DFT results

The reaction FC6H4NH2 → C6H5FN* + H* (by C-H scission) on clean (0001) facet of Ru (in-plane cell area 1.01 nm², pressure of the gas 10 Pa) was studied in transition-state theory on r2SCAN+rVV10 (remark: this method missed its lab check on sticking probabilities), where its Arrhenius activation energy for reaction from the adsorbed state (250 °C) equals 0.78 eV, its log10 of the prefactor of the reaction from the adsorbed state in s⁻¹ at 250 °C equals 13.2, its log k (base 10, k in s⁻¹) for the surface reaction from the adsorbed state at 250 °C equals 5.7, its base-10 logarithm of the reverse rate coefficient in s⁻¹ at 250 °C equals 7.3 and its log10 of the reaction probability per impingement at T = 250 °C equals 0.0.
Within transition-state theory on rev-vdW-DF2//r2SCAN+rVV10, the reaction [C4H4N]* + MoCl5 → Cl* + [C4H4N]MoCl4 at a full inhibitor layer of pyrrole (bound by pyrrole + OH* → C4H4N* + H2O; 2.7 per nm²), less one molecule per cell, on amorphous Al2O3 with 7.2 OH per nm² (1.11 nm² cell, gas at 10 Pa) (remark: not checked against measurements; from a constrained structure, not a true saddle; one patch of a glass that a learned potential made; the slab has a lower form; with estimated vibrations) is found to have an Arrhenius activation energy for reaction from the adsorbed state (400 °C) of 0.69 eV, a log k (base 10, k in s⁻¹) for the surface reaction from the adsorbed state at 400 °C of 8.1 and a log10 of the reaction probability per impingement at T = 400 °C of 0.0.
Within transition-state theory on optB88-vdW//r2SCAN+rVV10, the reaction MoOF3* + H2 → MoHOF2* + HF on methylated a-SiO2 (SiOCH model, 2.8 Si-CH3/nm², 1.4 OH/nm²) after the reaction O-H* + MoOF4 → O-MoOF3* + HF (in-plane cell area 1.45 nm², pressure of the gas 10 Pa) (remark: not checked against measurements; one patch of a glass that a learned potential made; the reference surface relaxed to a lower form; the slab may have a lower form) is found to have an Arrhenius activation energy for reaction from the adsorbed state (250 °C) of 1.54 eV, a log k (base 10, k in s⁻¹) for the surface reaction from the adsorbed state at 250 °C of -3.6, a base-10 logarithm of the reverse rate coefficient in s⁻¹ at 250 °C of 6.0, an Arrhenius activation energy of the gaseous product's desorption step, 250 °C of 0.54 eV, a lg(k_des/s⁻¹) for gaseous product desorption, T = 250 °C of 10.5 and a log10 of the reaction probability per impingement at T = 250 °C of -17.3.
Within transition-state theory on ωB97M-V//r2SCAN+rVV10, the reaction N-H* + HfCp(NMe2)3 → N-Hf(C5H5)(NMe2)2* + HNMe2 (HfCp(NMe2)3 = (cyclopentadienyl)tris(dimethylamido)hafnium) on amorphous Si3N4 with F and NH surface densities of 4.3 and 4.3 nm⁻², respectively (in-plane cell area 1.16 nm², pressure of the gas 10 Pa) (remark: r2SCAN+rVV10 missed its lab check on sticking probabilities; crowded by its periodic images; its edge-sharing tetrahedra may be unusually reactive; one patch of a glass that a learned potential made; other bonds change too; the adsorbed molecule has a nearly broken bond; the slab has a lower form) is found to have an Arrhenius activation energy for reaction from the adsorbed state (250 °C) of 0.69 eV and a log k (base 10, k in s⁻¹) for the surface reaction from the adsorbed state at 250 °C of 5.9.
Within transition-state theory on optB88-vdW//r2SCAN+rVV10, the reaction C4H9S* + H2 → BuSH + H* at a full inhibitor layer of butanethiol (bound by BuSH + OH* → C4H9S* + H2O; 3.3 per nm²) on amorphous HfO2 with 6.7 OH/nm² (in-plane cell area 1.19 nm², pressure of the gas 10 Pa) (remark: r2SCAN+rVV10 missed its lab check on layers' densities and losses; one patch of a glass that a learned potential made) is found to have an Arrhenius activation energy for reaction from the adsorbed state (250 °C) of 1.85 eV, a log k (base 10, k in s⁻¹) for the surface reaction from the adsorbed state at 250 °C of -7.2, a base-10 logarithm of the reverse rate coefficient in s⁻¹ at 250 °C of 11.7, a lg(k_des/s⁻¹) for gaseous product desorption, T = 250 °C of 12.2 and a log10 of the reaction probability per impingement at T = 250 °C of -20.6.
Within transition-state theory on optB88-vdW//r2SCAN+rVV10, the reaction SiMe3(OMe) → C4H11OSi* + H* (by C-H scission; SiMe3(OMe) = methoxytrimethylsilane) on clean (110) facet of W (in-plane cell area 1.13 nm², pressure of the gas 10 Pa) (remark: r2SCAN+rVV10 missed its lab check on sticking probabilities) is found to have an Arrhenius activation energy for reaction from the adsorbed state (250 °C) of 0.32 eV, a log k (base 10, k in s⁻¹) for the surface reaction from the adsorbed state at 250 °C of 9.4, a base-10 logarithm of the reverse rate coefficient in s⁻¹ at 250 °C of 0.6 and a log10 of the reaction probability per impingement at T = 250 °C of -1.0.
The reaction MoCl5 → MoCl4* + Cl* at a full inhibitor layer of acetylacetone (enol) (bound by Hacac → C5H7O2* + H*; 2.6 per nm²) on bare C54-phase TiSi2(001) (in-plane cell area 1.57 nm², pressure of the gas 10 Pa) was studied in transition-state theory on optB88-vdW//r2SCAN+rVV10 (remark: not checked against measurements; an unconfirmed saddle; each molecule is taken to wait as the bound ion; its electronic state is in doubt; the adsorbed precursor is ionized, so this holds only at about one per cell; the inhibitors move aside, over an unknown barrier; the slab has a lower form; with estimated vibrations), where its Arrhenius activation energy for reaction from the adsorbed state (400 °C) equals 0.04 eV, its log k (base 10, k in s⁻¹) for the surface reaction from the adsorbed state at 400 °C equals 10.4 and its log10 of the forward turnover frequency in s⁻¹ at 400 °C, neglecting the reverse reaction equals 4.1.
The reaction RuO4 → RuO3* + O* on bare Cu(111) (0.88 nm² cell, gas at 10 Pa) was studied in transition-state theory on rev-vdW-DF2//r2SCAN+rVV10 (remark: this method missed its lab check on sticking probabilities; a higher saddle may lie on the way), where its Arrhenius activation energy for reaction from the adsorbed state (250 °C) equals 0.78 eV, its log k (base 10, k in s⁻¹) for the surface reaction from the adsorbed state at 250 °C equals 5.6, its base-10 logarithm of the reverse rate coefficient in s⁻¹ at 250 °C equals 8.6 and its log10 of the forward turnover frequency in s⁻¹ at 250 °C, neglecting the reverse reaction equals 4.2.